Computed values

crystal & case & functional & result \\
\hline
TS of the silylation AlH(CH3)2(g) + Si2Cl6(g) → Al(SiCl3)(CH3)2(g) + SiHCl3(g) & S = 0 pathway & ωB97X-D3(BJ) & r(Al–H) for the bond being broken 1.85 Å; Mayer bond order of the breaking Al–H bond 0.27; breaking Si–Si bond length 2.52 Å; Mayer BO (Si-Si, breaking) 0.70; bond-forming Al···Si distance 2.82 Å; Mayer bond order of the incipient Al···Si bond 0.13 \\
reactant complex of the gas-phase ligand exchange WH2Cp2 + Al(CH3)3 → WH(CH3)Cp2 + AlH(CH3)2 & 2S+1 = 1 & ωB97X-D3(BJ) & Al-H bond distance (bond that forms during the reaction) 1.95 Å; Al-H MBO (bond formed on reaction) 0.15 \\